{"formula": "orthorhombic AuInSTe", "sg": "I2_12_12_1", "case": "at the lattice parameters of AgInSTe", "xc": "PBEsol+D3", "calculated bandgap [eV]": 0.00}
{"formula": "rhombohedral Pb2SnCl6", "sg": "R-3m", "xc": "LDA", "directional harmonic mean hole mass ⟨1/mh*⟩⁻¹ [mₑ]": 1.800, "Hill shear modulus [GPa]": 9.35, "E_VRH [GPa]": 24.89, "elastic constant C11 [GPa]": 46.74, "elastic constant C12 [GPa]": 21.14}